DFT results

According to r2SCAN and HSE06, LaInIrO6 (P-31c, trigonal) has a strongest infrared line of 466 cm-1, a strongest infrared line's intensity of 3836 km/mol, a total infrared intensity of 11224 km/mol and a highest polar longitudinal frequency of 705 cm-1.

According to r2SCAN+U, YTiSi2O7 (C2, monoclinic) (calculated at 600 K) has a lattice thermal conductivity (a) of 4.4 W/(m K), a lattice thermal conductivity (b) of 3.0 W/(m K) and a lattice thermal conductivity (c) of 3.9 W/(m K).